r2SCAN+rVV10 run on β-Ba₂TiO₄ (001) on top of cubic BaO (100) finished: work of separation = 0.630 J/m², shortest distance across = 2.61 Å, interface dipole = -0.0856 eV
HSE06 with spin–orbit coupling run on AlₓGa₁₋ₓN (x = 0.875)/AlₓGa₁₋ₓN (x = 0.625) heterostructure on GaN(0001) (remark: this method failed a lab check: barrier for holes) finished: hole barrier from the first layer into the second = -0.125 eV
HSE06 with spin–orbit coupling run on AlₓGa₁₋ₓAs (x = 0.125)/AlP₁₋ₓSbₓ (x = 0.25) heterostructure on GaAs(001) finished: electron barrier from the first layer into the second = -0.224 eV, hole barrier from the first layer into the second = 0.289 eV, calculated first layer's gap = 1.44 eV, calculated second layer's gap = 1.50 eV
r2SCAN run on Nb₃Si/amorphous Al₂O₃ gate stack (remark: a learned potential made the glass) finished: work function of the parted electrode = 3.75 eV, unrelaxed work of separation = 1.81 J/m²
r2SCAN+rVV10 run on rhombohedral InSe (0001) on top of cubic MgTe₂ (110) finished: work of separation = 0.210 J/m², shortest distance across = 3.14 Å, interface dipole = -0.112 eV
r2SCAN with HSE06 band edges run on Al₃Mo/amorphous ZrO₂ gate stack (remark: a learned potential made the glass; doubtful) finished: hole barrier = 4.17 eV
r2SCAN+rVV10 run on cubic ThN (111) on top of β-Lu₂Si₂O₇ (010), lattice match 3 (remark: this method failed a lab check: work of separation) finished: work of separation = 1.72 J/m²
r2SCAN+rVV10 with HSE06 band edges run on tetragonal AgAlS₂ (101) on hexagonal BN (0001) finished: valence offset (film less substrate) = 0.340 eV, conduction offset (film less substrate) = -1.99 eV